crystal & case & functional & remark & isotropic hyperfine constant a_iso of vanadium-51 [MHz] & axial anisotropy (A∥ − A_iso)/2 of the ⁵¹V hyperfine tensor [MHz] \\
\hline
rock salt MgO & substitutional vanadium impurity at the magnesium site, charge 0, spin 3/2, about Oh symmetry, nucleus: V with 6 O at 2.14 Å, part of the defect and with the most spin & r²SCAN on HSE06 geometries & transition-metal guests' couplings missed their lab check; the orbital term is left out, and may be large & -102 & 0.00 \\